Simulation summary

Q: What does r2SCAN give for an O atom (bonded to 2 Ga and 1 Zn; 3.12 Å from the defect) at an O vacancy (charge +2; the missing O was bonded to 3 Ga; nearest metals Ga at 2.0 Å, Ga at 2.1 Å, Ga at 2.2 Å, Zn at 2.7 Å and Zn at 3.1 Å) in amorphous In-Ga-Zn oxide (In:Ga:Zn = 1:2:1) (remark: such values missed their lab check; a learned potential made the glass)?
A: The oxygen-17 quadrupolar coupling C_Q is 5.35 MHz and the η (EFG) is 0.40.

Task: estimate the r2SCAN result for an O atom (bonded to 2 In, 1 Ga and 1 Zn; 3.50 Å from the defect) at interstitial H (charge -1; as a hydroxyl; nearest metals Ga at 2.5 Å, Ga at 2.6 Å, In at 2.7 Å, In at 2.7 Å and In at 2.8 Å) in amorphous phase of In-Ga-Zn-O with 2:1:1 cation stoichiometry (remark: such values missed their lab check; a learned potential made the glass; metals trap two of the electrons, and in HSE06 such forms are almost never as stable as charge +1; includes a lasting rearrangement of the glass).
Answer: oxygen-17 quadrupolar coupling C_Q -2.94 MHz and η (EFG) 0.60

Q: What does r2SCAN with semicore states give for an O atom (bonded to 1 In, 1 Ga and 2 Zn at 1.87 to 2.17 Å) in amorphous phase of In-Ga-Zn-O with 1:1:2 cation stoichiometry (no defects, quench #4) (remark: such values missed their lab check; a learned potential made the glass)?
A: The oxygen-17 quadrupolar coupling C_Q is 2.38 MHz.

Q: What does r2SCAN give for an O atom (bonded to 2 In and 1 Zn; 3.65 Å from the defect) at an O vacancy (charge +2; the missing O was bonded to 2 In and 1 Zn; nearest metals Zn at 2.1 Å, In at 2.2 Å, In at 2.4 Å, Ga at 3.1 Å and Ga at 3.4 Å) in amorphous InGaZnO4 (remark: such values missed their lab check; a learned potential made the glass)?
A: The oxygen-17 quadrupolar coupling C_Q is 4.05 MHz and the η (EFG) is 0.62.

Task: estimate the r2SCAN with semicore states result for an O atom (bonded to 3 In at 2.13 to 2.21 Å) in amorphous phase of In-Ga-Zn-O with 4:1:1 cation stoichiometry (no defects, quench #1) (remark: such values missed their lab check; a learned potential made the glass).
Answer: oxygen-17 quadrupolar coupling C_Q 3.45 MHz

Q: What does r2SCAN with semicore states give for an O atom (bonded to 3 In and 1 Zn at 2.05 to 2.30 Å) in amorphous oxide of In and Zn in the atomic ratio 5:1 (no defects, quench #1) (remark: such values missed their lab check; a learned potential made the glass)?
A: The oxygen-17 quadrupolar coupling C_Q is 2.90 MHz.

Q: What does HSE06 on r2SCAN geometries give for an O atom (bonded to 1 In, 1 Ga and 1 Zn; to 1 In, 1 Ga and 2 Zn without the defect; 1.51 Å from the defect) at interstitial H (charge +1; as a hydroxyl; nearest metals Zn at 2.3 Å, In at 2.4 Å, Ga at 2.5 Å, Zn at 2.7 Å and In at 3.0 Å) in amorphous phase of In-Ga-Zn-O with 4:2:3 cation stoichiometry (remark: such values missed their lab check; a learned potential made the glass; includes a lasting rearrangement of the glass; the sign means little, as η is near 1)?
A: The oxygen-17 quadrupolar coupling C_Q is 3.11 MHz.

Q: What does LAK on r2SCAN geometries give for an O atom (bonded to 3 In; 3.42 Å from the defect) at an O vacancy (charge +2; the missing O was bonded to 2 In and 2 Zn; nearest metals In at 2.4 Å, Zn at 2.5 Å, Zn at 2.5 Å, In at 2.7 Å and Zn at 3.0 Å) in amorphous phase of In-Ga-Zn-O with 5:1:3 cation stoichiometry (remark: such values missed their lab check; a learned potential made the glass; the sign means little, as η is near 1)?
A: The oxygen-17 quadrupolar coupling C_Q is 3.72 MHz.